Calculated properties

| Compound | Symmetry | Case | Theory | Remark | Result |
|---|---|---|---|---|---|
| FeCo3 | P-6m2 | (11-20) surface, 6.1 Å film | DFT-PBEsol | - | mean distance to the nearest neighbour 2.372 Å; distance between the film's outermost nuclei 4.938 Å; shortest distance between two atoms 2.355 Å |
| GaBAs₂ | P3m1 | tellurium substituting for arsenic (Te_As) (next to 4 B), dopant: Te, 25% | DFT-PBE | doubtful | density of states within about 0.4 eV of the Fermi level 0.170 states/eV per atom |
| Sn₂Si₃CGe₄ | Imm2 | - | AM05 | doubtful: it includes the strain energy of another functional's geometry | energy of formation 0.29 eV/atom |
| ordered Si₀.₅Ge₀.₂₅Sn₀.₂₅ | P4̄m2 | - | DFT-PBEsol | - | computed gap between filled and empty levels 0.035 eV |
| Pd₃PAs | Pmm2 | - | DFT-PBEsol | - | lattice constant a 3.850 Å; lattice constant b 4.126 Å; lattice constant c 5.564 Å; density 7.988 g/cm³; mean distance to the nearest neighbour 2.387 Å; mean distance from Pd to its 6 nearest neighbours 2.562 Å |
| Ti₂GeSiO₈ | C2 | - | DFT (r2SCAN) | - | mean electronic relative permittivity 2.566; long-wavelength refractive index (mean over directions) 1.602 |
| FeNiB2 | Pmn21 | (100) surface, 9.2 Å film | RPBE | doubtful | work function 4.93 eV |
| Zr₃N₂ | R3̄c | - | DFT-PBEsol | - | lattice constant a 5.597 Å; lattice constant c 15.59 Å; density 7.108 g/cm³; mean distance to the nearest neighbour 2.247 Å; shortest distance between two atoms 2.247 Å |
| 2H-SnS₂ | P3̄m1 | atomically thin sheet, 1L | PBE+D3(BJ) | - | cleavage energy 0.32 J/m2 |
| InGa2B3N3P3 | P31m | - | DFT-PBE | doubtful: the gap is so narrow that the bands may be inverted | hole mass (harmonic mean over directions) 0.350 m_e |
| AlGaMgO4 | R3m | neutral Ga vacancy, 28-atom cell | DFT-PBE | - | mean outward shift of the defect site's first shell of neighbours 0.089 Å; largest shift of a host atom 0.543 Å |
| YScIn₂N₄ | R3̄m | magnesium substituting for scandium (Mg_Sc), 1 of 4 replaced | DFT-PBEsol | - | substitution energy 3.49 eV |
| LaCu2Si2 | I4/mmm | (100) surface, 8.2 Å film | r²SCAN+rVV10 | - | work function 3.96 eV |
| CdZn3O4 | Cm | - | DFT-PBEsol | - | energy of formation -1.33 eV/atom |
| CoCuAl | F-43m | Pd substituting for Cu, 1 in 8 | DFT (LDA) | doubtful | density of states within about 0.4 eV of the Fermi level 1.014 states/eV per atom |
| ZrS₂ | - | atomically thin sheet | DFT-PBEsol | - | computed widest gap near the Fermi level 1.018 eV; computed gap between filled and empty levels 1.018 eV |